Computed values

r²SCAN run on Hf6CO in C2/m finished: interband ε2 (0.5 eV) = 42, interband ε2 (0.75 eV) = 30, interband ε2 (1 eV) = 29, interband ε2 (1.25 eV) = 29, interband ε2 (1.5 eV) = 25, interband ε2 (2 eV) = 20
r²SCAN run on FeRuSi2 in #51 finished: unscreened plasma energy of free electrons = 3.89 eV, least unscreened plasma energy over polarisations = 3.36 eV, lowest plasmon = 23.96 eV, sunlight absorbed by an opaque piece = 51 %, daylight through a 10 nm film = 27 %, width of hyperbolic range = 0.00 eV
r2SCAN+rVV10 run on C4H6AgN3 in I-42d finished: field gradient Vzz (Ag) = 22.6 ×10²¹ V/m², field gradient's asymmetry (Ag) = 0.60
r2SCAN+rVV10 run on Br6NaTl2Y in #14 finished: electrons per atom (filled shells, Tl 6s) = 2.0, band centre from the valence band top (filled shells, Tl 6s) = -3.09 eV, electrons per atom (filled shells, Tl 6p) = 0.8, electrons per atom (filled shells, Y 4d) = 1.7, electrons per atom (filled shells, Br 4p) = 5.4, band centre from the valence band top (filled shells, Br 4p) = -1.49 eV
r²SCAN run on Zr2C in Pnma finished: resistivity times mean free path along worst axis = 25.0 ×10⁻¹⁶ Ω m²
r²SCAN run on NbZr in #129 finished: width of hyperbolic range = 0.00 eV, mean interband ε2 from 800 to 2500 nm = 47
r²SCAN run on Ba5Ga2Si2 in #46 finished: field gradient Vzz (Ga) = 5.88 ×10²¹ V/m², field gradient's asymmetry (Ga) = 0.97, quadrupole coupling size (Ga) = 24.3 MHz, highest NQR line (Ga) = 13.9 MHz
r²SCAN run on BaLaN4Re in #11 finished: quadrupole coupling size (La) = 57.2 MHz, highest NQR line (La) = 11.7 MHz, field gradient Vzz (Re) = -13.8 ×10²¹ V/m², field gradient's asymmetry (Re) = 0.01, quadrupole coupling size (Re) = 649 MHz, highest NQR line (Re) = 195 MHz